{"formula": "Si adatom on Rh-terminated Pnma Rh2Si(100)", "case": "bulk-terminated, minimum-surface-energy termination", "xc": "RPBE + transition-state theory with r2SCAN vibrations", "remark": "the same calculation in r2SCAN missed its lab check on pure metals' adatoms", "log10 of the defect's own diffusion coefficient in cm²/s at 300 °C (along [010])": -10.3, "log10 of the surface mass-transport diffusivity δD in cm³/s at 100 °C (along [010], stoichiometric crystal)": -41.4, "log10 of the surface mass-transport diffusivity δD in cm³/s at 300 °C (along [010], stoichiometric crystal)": -30.0, "log10 of the surface mass-transport diffusivity δD in cm³/s at 400 °C (along [010], stoichiometric crystal)": -26.8}
{"formula": "amorphous Al2O3 surface bearing 7.2 OH groups per nm²", "case": "reaction [C5H7O2]* + Mo(PhEt)2 → [C5H7O2]Mo(PhEt)* + PhEt (Mo(PhEt)2 = bis(ethylbenzene)molybdenum) at a full inhibitor layer of acetylacetone (enol) (bound by Hacac + OH* → C5H7O2* + H2O; 3.6 per nm²), less one molecule per cell,, at a gas pressure of 10 Pa, in a 1.11 nm² simulation cell", "xc": "transition-state theory on HSE06-D3(BJ)//r2SCAN+rVV10", "remark": "not checked against measurements; a lower path may exist; from a constrained structure, not a true saddle; one patch of a glass that a learned potential made; the slab has a lower form; with estimated vibrations", "log10 of the reverse rate constant in s⁻¹ (250 °C)": -5.0, "log10 of the reaction probability per collision (250 °C)": -31.2}
{"formula": "gaseous SiCl2(PMe3)⁻", "case": "doublet, anion of: dichloro(trimethylphosphine)silicon", "xc": "ωB97X-D3(BJ)", "highest Hirshfeld spin population on one Cl atom": 0.07, "Hirshfeld spin population on the trimethylphosphine ligand": 0.18}
{"formula": "pair of neutral Ne and Ge atoms in vacuum", "case": "Ge → Ne (at rest), vs. E_lab, classical scattering on the repulsive part of V(r), lowest state found", "xc": "scalar-relativistic r2SCAN", "remark": "not checked against measurements", "nuclear stopping cross section (at 460 eV) [eV Å²]": 424, "nuclear stopping cross section (at 1380 eV) [eV Å²]": 763, "nuclear stopping cross section (at 4599 eV) [eV Å²]": 1200, "nuclear stopping cross section (at 13797 eV) [eV Å²]": 1630}
{"formula": "cubic diamond (C)", "case": "Fe interstitial defect, q = +1, 1 unpaired spin, defect density 1e20 cm⁻³, without phonon-carrier scattering", "xc": "PBEsol (partly with r2SCAN force constants) + T-matrix and Boltzmann transport", "remark": "the same calculation in r2SCAN missed its lab check on dopants that give free carriers; leaves out scattering by the defect's spin or reorientation; from a small supercell, whose images affect the defect strongly", "lattice thermal conductivity at 300 K (free paths limited by boundaries to 20 nm) [W/(m K)]": 54.6, "lattice thermal conductivity at 300 K (free paths limited by boundaries to 100 nm) [W/(m K)]": 118, "lattice thermal conductivity at 300 K (free paths limited by boundaries to 1000 nm) [W/(m K)]": 190}
{"formula": "amorphous SiO2 with 4.1 OH per nm²", "case": "reaction O-H* + MoOCl4 → O-MoOCl3* + HCl at a full inhibitor layer of ethanol (bound by EtOH + OH* → C2H5O* + H2O; 3.4 per nm²), less one molecule per cell,, 1.45 nm² cell", "xc": "optB88-vdW//r2SCAN+rVV10", "remark": "not checked against measurements; an unconfirmed saddle; one patch of a glass that a learned potential made; the slab has a lower form", "transition-state energy (relative to the separated reactants) [eV]": -0.23, "activation barrier (from the adsorbed state) [eV]": 0.85, "shift of the transition-state energy by the inhibitor (inhibited less uninhibited surface, each at its best site) [eV]": 0.19}
{"formula": "Ru(0001) with a terrace O density of 4.0 per nm²", "case": "etch step *RuO2 + *O → RuO3(g) (the Ru is an adatom, and takes O from the terrace), in-plane supercell area: 1.01 nm2", "xc": "r2SCAN+rVV10", "Bader charge of the reacting O atom at the transition state [e]": -0.90}
{"formula": "Ge", "sg": "Fd-3m", "case": "under a constant hydrostatic tension of 2 GPa, in tension along [100], other stresses relaxed, stress and strain counted from the hydrostatic state", "xc": "r2SCAN", "transverse strain (along [010], at 1% tensile strain) [%]": -0.2, "transverse strain (along [010], at 2.5% tensile strain) [%]": -0.5, "transverse strain (along [010], at 5% tensile strain) [%]": -1.0, "transverse strain (along [010], at 7.5% tensile strain) [%]": -1.4, "transverse strain (along [010], at 10% tensile strain) [%]": -1.6, "transverse strain (along [010], at 12.5% tensile strain) [%]": -1.9}
{"formula": "wurtzite GaN", "case": "Gd atom occupying a Ga lattice site, uncharged", "xc": "r2SCAN", "distance from Gd to N (the 3 nearest N) [Å]": 2.20, "stretching force constant between Gd and N (the 3 nearest N) [eV/Å²]": 11.2, "distance from Gd to N (the 4th nearest N) [Å]": 2.22, "stretching force constant between Gd and N (the 4th nearest N) [eV/Å²]": 9.9}
{"formula": "gaseous RuI(CO)2", "case": "name: dicarbonyliodoruthenium", "xc": "ωB97X-D3(BJ)", "Hirshfeld spin population on each carbonyl ligand": 0.00}
{"formula": "T-phase (P4mm) KNbO3 (001) layer between two grounded Ag (001) contacts", "case": "16 cation planes thick, ending in NbO2 below and KO above, fcc Ag strained to fit the film, abrupt single-domain model, polarized toward the top interface", "xc": "LDA on r2SCAN+rVV10 geometries", "remark": "not checked against measurements; sensitive to the k-mesh; carriers spilled into the film in r2SCAN+rVV10, so barriers and fields reflect a pinned band edge, not the interface", "out-of-plane electric field in the film (negative if it opposes the polarization) [MV/cm]": 3.7}
{"formula": "pristine (010) facet of Pnma NiSi (smallest lattice constant b)", "case": "S atom (in C2H5S; bonded to C, and to 2 Si of the surface) of reacted EtSH (split into C2H5S (on Si) and H (on Si)), adsorbed at an areal density of 0.89/nm²", "xc": "PBEsol ΔSCF on r2SCAN+rVV10 geometries", "remark": "its lab check passed, but had no case like this; the thin slab distorts; the surface is metastable, as it has a lower form; other products may be lower", "core-level S 2p3/2 binding energy (from the Fermi level, calibrated to one measured line) [eV]": 162.82}
{"formula": "indium zinc oxide (amorphous, 1 In per 1 Zn)", "case": "O atom (bonded to 2 In and 2 Zn; 3.11 Å from the defect) at an O vacancy holding one H (charge +1; as H on metal; the missing O was bonded to 3 In and 1 Zn; nearest metals Zn at 1.9 Å, In at 2.2 Å, In at 2.6 Å, In at 2.7 Å and Zn at 2.7 Å)", "xc": "LAK on r2SCAN geometries", "remark": "such values missed their lab check; a learned potential made the glass", "quadrupole coupling C_Q of ¹⁷O [MHz]": -1.69}
{"formula": "interstitial La in a-SiCN:H with 39 at.% H", "case": "lowest-energy site per supercell, averaged over supercells", "xc": "r2SCAN+rVV10 on r2SCAN geometries", "remark": "not checked against measurements; the glass is a bond-switching model", "transition level above valence band (+3/+1) [eV]": 0.48, "transition level above valence band (+1/0) [eV]": 2.61}
{"formula": "thermal ALD of Al3Ti on Al-terminated Al3Ti(110) using TiCl4 and then Al(CH3)3", "case": "doses: 10 Pa for 2 s then 100 Pa for 10 s, with 5 s purges", "xc": "a mean-field microkinetic model on optB88-vdW//rev-vdW-DF2 (worse than guessing on published processes)", "remark": "this model missed its lab check; saturation is unsure, as dense layers rebuild the surface; no growth of Al3Ti, with solid C favoured; that may be false, as this functional puts deposition too far uphill; not yet steady", "net Al growth per cycle (300 °C) [atoms/nm²]": 0.00, "net Ti growth per cycle (300 °C) [atoms/nm²]": 0.00}
{"formula": "one Zn atom on free-standing pristine monolayer 1T-SnS2", "xc": "RPBE on r2SCAN+rVV10 geometries", "remark": "the same calculation in r2SCAN+rVV10 missed its lab check; may not be converged", "energy relative to the free atom (at the transition state for passing through) [eV]": 2.90}